Calculated properties

At the DD-PBE0 on HSE06 geometries level, a Ru interstitial defect in Si (charge 0, spin 1, about Td symmetry, nucleus: Si with 4 Si at 2.36 Å, 6.08 Å from the atom with the most spin, mean of 24 alike) shows a Voronoi spin population of the atom of 0.004 electrons.